First-principles data

Compound & Symmetry & System & Theory & Remark & Enthalpy of formation [eV atom⁻¹] & measured \\
\hline
Ti-Ir-Cu compound Ti₅Ir₆Cu & Immm & - & DFT-PBEsol & - & -0.75 & - \\
Ru-Bi compound RuBi₂ & Fm-3m & - & DFT-HSE06 & - & 0.13 & - \\
CoAuAg4Sn6 & P-3m1 & - & DFT (LDA) & doubtful: it includes the strain energy of another functional's geometry & -0.05 & - \\
tin lead oxide (SnPb₅O₈) & P-1 & - & r²SCAN+rVV10 & - & -1.37 & - \\
ordered Sn₀.₀₆₂₅Ge₀.₈₁₂₅Si₀.₁₂₅ & P3m1 & - & DFT-PBEsol & - & 0.03 & - \\
zirconium palladium silicide (Zr₂PdSi₂) & Immm & - & DFT-r2SCAN & - & -0.98 & - \\
BiSbTe & Pnma & - & DFT-r2SCAN & - & -0.08 & - \\
ordered GaSb₀.₅As₀.₅ & Ima2 & - & MACE-MPA-0 (machine-learned potential) & doubtful: a label or description may not fit the structure that was computed & -0.15 & - \\
strontium zinc oxide (SrZnO₂) & P4/mmm & - & DFT-PBEsol & - & -1.99 & - \\
Os-Ir compound Os₅Ir & Amm2 & - & DFT (LDA) & doubtful: it includes the strain energy of another functional's geometry & -0.01 & - \\
tin manganese fluoride (SnMn₂F₆) & P-31m & - & DFT-r2SCAN & - & -2.70 & - \\
Mg3In2Si3 & Immm & - & SG4 & - & 0.01 & - \\
FePt4AgGa2 & P4/mmm & - & MACE-MPA-0 (machine-learned potential) & not the ground state & -0.38 & - \\
rubidium chromium tin selenide (RbCrSnSe₄) & P1 & P1-ordered, unlike-pair fraction 67% & optB88-vdW & doubtful: it includes the strain energy of another functional's geometry & -0.73 & - \\
monoclinic NbTe2 & C2/m & - & optB88-vdW & doubtful: it includes the strain energy of another functional's geometry & -0.42 & - \\
yttrium lutetium scandium sulfide (Y₂LuScS₆) & C2/m & - & WC & doubtful: it includes the strain energy of another functional's geometry & -2.12 & - \\
Sm2MnIr2 & C2/m & - & DFT-PBEsol & - & -0.37 & - \\
Ag2SbGaTe4 & Aem2 & - & DFT-PBEsol & - & -0.02 & - \\
vanadium bromide (VBr₃) & C2/m & in the ferromagnetic phase & DFT (LDA) & doubtful: it includes the strain energy of another functional's geometry & -1.13 & VBr3 (R-3): formation enthalpy = -433.5 kJ/mol, or -1.123 eV/atom (298 K) \\
ordered ZnGeP₀.₅As₁.₅ & C2 & - & DFT-r2SCAN & - & -0.24 & - \\
ordered GaP₀.₂As₀.₈ & Imm2 & - & DFT-r2SCAN & - & -0.47 & - \\
Ag3Cu5 & Cm & - & DFT-r2SCAN & - & 0.12 & - \\
Mg₄Zn₂STe₅ & P3m1 & - & optB88-vdW & doubtful: it includes the strain energy of another functional's geometry & -0.71 & - \\
IrRhIn4 & P4/mmm & - & DFT (LDA) & doubtful: it includes the strain energy of another functional's geometry & -0.17 & - \\
Ir-Pt-Ni-Al compound IrPtNi₃Al₅ & P4mm & - & DFT-r2SCAN & - & -0.82 & - \\
barium zinc gallium germanide (BaZnGa₂Ge) & I-4m2 & - & BLYP & doubtful: it includes the strain energy of another functional's geometry & -0.35 & - \\
Nb-Ni-Au compound Nb₆NiAu & Pm-3 & - & RPA@r²SCAN & - & -0.06 & - \\
C₅H₃Cl₂HgI₂P & C2/c & - & r²SCAN+D3(BJ) & - & -0.15 & - \\
Ta2WVSe8 & P3m1 & - & r²SCAN+rVV10 & - & -0.81 & - \\
C₄H₈N₂O₂S & P-1 & - & rVV10 & - & -0.20 & - \\
Sc-Zr-Au-Al compound ScZr₂Au₃Al₃ & Amm2 & - & PET-MAD-S 1.6 (machine-learned potential) & - & -0.73 & - \\
platinum germanide (Pt₂Ge₃) & P6₃/mmc & - & DFT-PBEsol & - & -0.41 & - \\